First-principles data

vdW-DF-cx predicts that BaSr3Ca2O6 [No. 12] (remark: doubtful: it includes the strain energy of another functional's geometry) has a ΔE_mix vs. P4/mmm SrCaO2 and P4/mmm BaSrO2 of 1.167 meV atom⁻¹.